Simulation summary

crystal; space group; method; result
KTaN2; P4/nmm; r2SCAN; formation energy -1.02 eV atom⁻¹
PaSiTe; Pmma; r2SCAN; "density 8.56 g/cm^3; signed distance to the hull of all other phases (positive above) 68 meV/atom; cohesive energy Ec 5.16 eV atom⁻¹; DOS(EF) 0.50 per eV per atom"